r2SCAN+rVV10 predicts that one CH4 molecule on free-standing single-layer graphene with one O-substituted nanopore (six C atoms of one ring removed, 6 edge C → O) (physisorbed) has a distance of its centre of mass from the sheet's mid-plane of 2.14 Å, a lateral distance of its centre of mass from the defect's centre of 0.01 Å, a Bader charge of the molecule of 0.01 e, a shortest distance from the molecule's H to the sheet's O of 3.01 Å, a longest C-H bond length in the molecule of 1.091 Å and a largest displacement of an atom of the sheet of 0.01 Å.
r2SCAN+rVV10 predicts that the reaction Ru(acac)2(CO)2 → Ru(acac)2(CO)* + CO (Ru(acac)2(CO)2 = bis(acetylacetonato)dicarbonylruthenium) on AlN(0001), with NH2 on three in four of the top Al atoms and NH3 on the rest (1.00 nm² cell) (remark: the polar slab has an unscreened field) has a length of the new Ru-N bond in the product of 2.34 Å.
transition-state theory on rev-vdW-DF2//r2SCAN+rVV10 gives the etch step NF3(g) → F (on 1 Si) + NF2 (near the surface, with no covalent bond to it) (NF3 breaking its N-F bond) on bare CoSi2(111) with Si-Co-Si trilayer termination (1.10 nm² supercell) (remark: not checked against measurements; the path was followed in a higher electronic state) a log10 of the rate of crossing the barrier in s⁻¹ (from the gas at 1 Torr, per free site, 25 °C) of 1.8, a log10 of the rate of crossing the barrier in s⁻¹ (from the gas at 1 Torr, per free site, 250 °C) of 2.5, a log10 of the rate of crossing the barrier in s⁻¹ (from the gas at 1 Torr, per free site, 600 °C) of 3.0 and a log10 of the rate constant of crossing the barrier in s⁻¹ (from the adsorbed state, 25 °C) of 10.3.
r2SCAN gives an O atom (bonded to 2 In and 2 Zn; 3.19 Å from the defect) at interstitial H (charge +1; as a hydroxyl; nearest metals In at 2.6 Å, Zn at 2.6 Å, Ga at 2.7 Å, In at 2.8 Å and Zn at 2.8 Å) in amorphous InGaZnO4 of low density (5.24 g/cm³) (remark: such values missed their lab check; a learned potential made the glass) a quadrupole coupling C_Q of ¹⁷O of 2.39 MHz and a field-gradient asymmetry η of 0.42.
DD-PBE0 on HSE06 geometries predicts that a complex of a carbon atom occupying an oxygen lattice site and a hydrogen interstitial defect in monoclinic zirconia (charge 0, spin 1/2, on the O site with 3 Zr at a mean 2.09 Å, about C1 symmetry, nucleus: Zr with 6 O at 2.10 to 2.24 Å, 1 C at 2.21 Å and 1 H at 2.25 Å, 2.21 Å from the atom with the most spin) (remark: this charge is never the stable one; the isotropic part is numerically unsure by about 3 MHz; the isotropic part lacks core polarization) has an isotropic ⁹¹Zr hyperfine coupling a of -21.6 MHz.
r2SCAN+rVV10 gives the reaction Hacac → acac* + H* (by O-H scission, opening one of the surface's Si-O bonds; Hacac = acetylacetone (enol)) on a-SiO2 with a surface OH coverage of 4.1 per nm² (surface cell area 1.45 nm²) (remark: one patch of a glass that a learned potential made; the slab has a lower form) a H-O distance at the transition state (a bond that the reaction forms) of 1.14 Å, a O-Si distance at the transition state (a bond that the reaction forms) of 1.96 Å, a O-H distance at the transition state (a bond that the reaction breaks) of 1.27 Å, a O-Si distance at the transition state (a bond that the reaction breaks) of 1.82 Å and a lower bound on the transition state's imaginary frequency of 759 cm-1.
PBEsol gives the jump of one matrix iridium atom into an adjacent vacant iridium site in IrSi (iridium monosilicide) (Pnma) (jump vector (-0.5, 0, 0.09) in fractional coordinates, jump length 2.83 Å) (remark: not checked against measurements; the crystal distorts easily, so it may depend on the cell; may depend on the cell's size; another atom leaves its site on the way) an energy barrier of 2.61 eV.
r2SCAN ΔSCF on r2SCAN+rVV10 geometries gives a surface Hf atom (bonded to 6 O, and to S of the adsorbate; 1.6 Å below the adsorbate-free surface's top heavy atom) beside intact adsorbed thiophene on OH-terminated m-HfO2(-111) (terminal OH: 2.3 nm⁻², bridging OH: 2.3 nm⁻²) (adsorbed at a surface density of 0.76 × 10¹⁴ per cm²) (remark: its lab check passed, but had no case like this; its calibration, in a metal, may not carry over; less sure for a transition metal in a compound) a core-level Hf 4f7/2 binding energy (from the vacuum level of the adsorbate-free surface, calibrated to one measured line) of 21.53 eV.